Calculated properties

2H-aluminum nitride, (Be_Al–Ge_Al) defect complex, charge -1, spin 1/2, about Cs symmetry, nucleus: Ge with 4 N at 1.95 to 2.00 Å, part of the defect and with the most spin
functional: r²SCAN on HSE06 geometries
remark: this charge is never the stable one
Voronoi atomic spin population ρ: 0.263 electrons